Simulation summary

With r²SCAN+rVV10, we obtain for Ti2GeAs3 in P-4m2 (on the lattice of Hf2GeAs3) a density of states within about 0.2 eV of the Fermi level of 0.404 states/eV per atom.
With BEEF-vdW, we obtain for Cd2AuZn3 in R-3m (-1% biaxial strain in the (0001) plane) a density of states within about 0.2 eV of the Fermi level of 0.269 states/eV per atom.
Calculations on MgTiFe₄ in F4̄3m with SCAN+rVV10 (remark: doubtful) yield a density of states within about 0.2 eV of the Fermi level of 0.741 states/eV per atom, a spin polarisation near the Fermi level of -22.04 % and a largest spin moment on one atom of 2.020 μB.
With rev-vdW-DF2, we obtain for PbHgS₂ in Amm2 (under 4 GPa pressure) a density of states within about 0.2 eV of the Fermi level of 0.242 states/eV per atom and a mean Fermi velocity of 4.909 10⁵ m/s.
With rev-vdW-DF2, we obtain for CdAsI in P2₁/m ((001) biaxial strain, ε = +3%) a density of states within about 0.2 eV of the Fermi level of 0.223 states/eV per atom.
Calculations on Hf₂Pt₃Ni₃ in Pmmm with PBEsol yield a density of states within about 0.2 eV of the Fermi level of 0.216 states/eV per atom.
Calculations on TaMoN in P4/nmm (+1% [001] uniaxial strain) with PBEsol yield a density of states within about 0.2 eV of the Fermi level of 0.261 states/eV per atom, an energy relative to the unstrained cell of 1.623 meV/atom and a uniaxial stress, positive in tension of 4.523 GPa.
With HSE06, we obtain for MoIr3Co2 in C2/m a density of states within about 0.2 eV of the Fermi level of 0.483 states/eV per atom, a spin polarisation near the Fermi level of -16.91 % and a largest spin moment on one atom of 2.012 μB.
With rVV10, we obtain for SnSSe in R3m a density of states within about 0.2 eV of the Fermi level of 0.398 states/eV per atom.
With r2SCAN, we obtain for PtZn₇Ni in Fmm2 (keeping the PtZn₇Ag lattice) a density of states within about 0.2 eV of the Fermi level of 0.318 states/eV per atom, a shear modulus (Hill average) of 26.17 GPa, a Young's modulus (Hill average) of 71.17 GPa, a Poisson's ratio (Hill average) of 0.360, a longitudinal speed of sound in a polycrystal of 3.618 km/s and a transverse speed of sound in a polycrystal of 1.693 km/s.
Calculations on MgSc₂Ir in P4/mmm ((110) biaxial strain, ε = +1%) with PBEsol yield a density of states within about 0.2 eV of the Fermi level of 0.616 states/eV per atom, a mean Fermi velocity of 3.957 10⁵ m/s, an energy relative to the unstrained cell of 1.245 meV/atom and a mean in-plane stress, positive in tension of 1.096 GPa.
With v2-sregTM, we obtain for TiMoMn4 in F-43m (-1.6% biaxial strain in the (001) plane) (remark: doubtful: the average over energy may be far from the value at the Fermi level itself, and can even change the other way) a density of states within about 0.2 eV of the Fermi level of 1.467 states/eV per atom.
Calculations on Rh₇Sn₃ in C2/m (under 9 GPa pressure) with revTPSS yield a density of states within about 0.2 eV of the Fermi level of 0.574 states/eV per atom.
With HSE06, we obtain for AuGe₄ in Ccce a density of states within about 0.2 eV of the Fermi level of 0.329 states/eV per atom.
With LAK, we obtain for AlRuNi₂C in P4/mmm a density of states within about 0.2 eV of the Fermi level of 0.452 states/eV per atom.
Calculations on 1T-TaSe₂ in P3̄m1 with rev-vdW-DF2 yield a density of states within about 0.2 eV of the Fermi level of 0.514 states/eV per atom and a mean Fermi velocity of 5.334 10⁵ m/s.
With r2SCAN, we obtain for TiPt in P4/nmm a density of states within about 0.2 eV of the Fermi level of 1.026 states/eV per atom and a mean Fermi velocity of 3.418 10⁵ m/s.
With OFR2, we obtain for Sb₂NaTe₄ in P3m1 a density of states within about 0.2 eV of the Fermi level of 0.478 states/eV per atom.
With LDA (VWN), we obtain for UPtSn in P6̄2m a density of states within about 0.2 eV of the Fermi level of 2.578 states/eV per atom, a spin polarisation near the Fermi level of 71.97 % and a largest spin moment on one atom of 2.173 μB.
With LAK, we obtain for LiNa₂F₆ in P321 (remark: doubtful: a missing or small moment may come from starting with too little spin, or none) a density of states within about 0.2 eV of the Fermi level of 1.716 states/eV per atom.
With LDA, we obtain for Hf₃Mo₂C₂N₃ in R3m (under 2.5 GPa pressure) a density of states within about 0.2 eV of the Fermi level of 0.381 states/eV per atom.
With mBEEF, we obtain for VClBr3 in Pmn21 a density of states within about 0.2 eV of the Fermi level of 0.930 states/eV per atom, a spin polarisation near the Fermi level of 100 % and a largest spin moment on one atom of 1.255 μB.
Calculations on MnCu₄ZnAlGa in P4/mmm with TM yield a density of states within about 0.2 eV of the Fermi level of 0.340 states/eV per atom, a spin polarisation near the Fermi level of -11.67 % and a largest spin moment on one atom of 3.305 μB.
With r2SCAN, we obtain for CaFe₂C₂ in I4/mmm (under 2 GPa pressure) a density of states within about 0.2 eV of the Fermi level of 0.498 states/eV per atom.